Calculated properties

1. AlB2N2P (Amm2): LDA (remark: doubtful) hole mass (harmonic mean over directions) 0.591 m_e
2. MgGeN2 (P3m1, #156), +6.75% shear strain between [1-100] and [0001]: PBEsol energy relative to the unstrained cell 9.394 meV/atom, shear stress 3.724 GPa
3. Ba3ZrTi2O9 (Amm2, #38), +2% biaxial strain in the (001) plane, other dimensions held: r2SCAN+D3(BJ)-ATM energy relative to the unstrained cell 12.36 meV/atom, mean in-plane stress, positive in tension 6.976 GPa
4. CdMnZnS3 (Imm2, #44), -0.75% biaxial strain in the (001) plane: PBEsol volume 21.0 Å³ per atom
5. ZrTi3V2N6 (Pmm2, #25): WC (remark: doubtful: it includes the strain energy of another functional's geometry) energy of formation -1.59 eV per atom
6. HfSnS2Te2, nanosheet, -3% uniaxial strain in its plane, at right angles to a shortest lattice vector: RPBE (remark: doubtful) work function 5.14 eV
7. ordered Cd0.5Zn0.5H2 (Cmmm, #65): LDA (remark: doubtful: the gap is so narrow that the bands may be crossed or inverted) computed band gap 0.02 eV
8. ringwoodite (Mg2SiO4): MS2 mean electron mass 0.38 electron masses